First-principles data

## intermetallic Nb5W2 (R-3m, No. 166)
r²SCAN results
DOS near EF (about ±0.2 eV): 0.971 states/eV per atom

## AgCu2Sn5 (Cm)
GGA-PBEsol results
DOS near EF (about ±0.2 eV): 0.404 states/eV per atom